Simulation summary

* orthorhombic ZrMoSi (space group Pnma, orthorhombic), (010) slab, 7.0 Å film: mBEEF electron work function 3.87 eV